1. Cs4Ca2Cl4IBr3 (#38), +0.5% uniaxial deformation along [010]: DFT (r2SCAN) strain energy 0.054 meV/atom, uniaxial stress (+ tensile, − compressive) 0.150 GPa
2. Mg2C (Fm-3m), -1% uniaxial strain along [111]: DFT (PBEsol) strain energy 0.630 meV/atom, uniaxial stress (+ tensile, − compressive) -1.516 GPa
3. orthorhombic TiNiSi (Pnma), -1% uniaxial strain along [100]: CHGNet 0.3.0 (machine-learned potential) strain energy 0.390 meV/atom, uniaxial stress (+ tensile, − compressive) -0.904 GPa
4. Ag-Sc-In-Al compound AgScInAl (#47), +1.5% uniaxial deformation along [010]: MACE-MPA-0 (machine-learned potential) strain energy 0.941 meV/atom, uniaxial stress (+ tensile, − compressive) 1.031 GPa
5. Ga2ScAl3N4P2 (#8), under biaxial strain of -1% in the (001) plane: DFT (r2SCAN) strain energy 2.199 meV/atom, average in-plane stress (σxx + σyy)/2 (tensile > 0) -2.390 GPa
6. Cd5SSeTe3 (R3m), +4.5% biaxial strain in the (0001) plane, other dimensions held: DFT (r2SCAN) strain energy 35.43 meV/atom, average in-plane stress (σxx + σyy)/2 (tensile > 0) 3.780 GPa
7. sodium aluminum silicide (NaAlSi) (#129), under biaxial strain of +2% in the (001) plane: PET-OMat-S (machine-learned potential) strain energy 4.615 meV/atom, average in-plane stress (σxx + σyy)/2 (tensile > 0) 1.706 GPa
8. CeNF (#166), sheared by +1.8% between the [1-100] and [0001] axes: MACE-MPA-0 (machine-learned potential) strain energy 0.980 meV/atom, tangential stress 1.193 GPa
9. Sr2Zn4GeSi3 (#115), (001) in-plane biaxial strain of +2%, no out-of-plane cell relaxation: PET-MAD-S 1.6 (machine-learned potential) strain energy 6.746 meV/atom, average in-plane stress (σxx + σyy)/2 (tensile > 0) 2.690 GPa
10. Ni-Cu-Al compound Ni3CuAl2 (#156), under biaxial strain of -2.4% in the (11-20) plane: EAM (force field) (remark: doubtful: it relaxed to a cell whose proportions differ from the given one's by over 8%) strain energy 6.035 meV/atom, average in-plane stress (σxx + σyy)/2 (tensile > 0) -3.288 GPa
11. cadmium mercury zinc sulfide (CdHgZn2S4) (#121), +2% uniaxial deformation along [001]: PET-MAD-S 1.6 (machine-learned potential) strain energy 1.156 meV/atom, uniaxial stress (+ tensile, − compressive) 0.843 GPa
12. copper germanium selenide (#9), -1% uniaxial deformation along [100]: DFT (PBEsol) strain energy 0.574 meV/atom, uniaxial stress (+ tensile, − compressive) -0.822 GPa
13. Fe-Ni compound Fe2Ni7 (#189), under biaxial strain of -1.2% in the (10-10) plane: EAM (force field) strain energy 3.580 meV/atom, average in-plane stress (σxx + σyy)/2 (tensile > 0) -4.566 GPa
14. BaIrO2 (Cmcm), +2% biaxial strain in the (010) plane, other dimensions held: hybrid DFT (HSE06) (remark: doubtful) strain energy 8.535 meV/atom
15. Pd-Cu compound Pd5Cu (#65), under biaxial strain of +0.75% in the (001) plane: PET-OMAD-S (machine-learned potential) strain energy 0.542 meV/atom, average in-plane stress (σxx + σyy)/2 (tensile > 0) 0.817 GPa
16. WMo2S2Te4 (#156), +2% axial strain along [11-20] at fixed cross-section: PET-OMAD-S+D3(BJ) (machine-learned potential) strain energy 4.453 meV/atom, uniaxial stress (+ tensile, − compressive) 3.268 GPa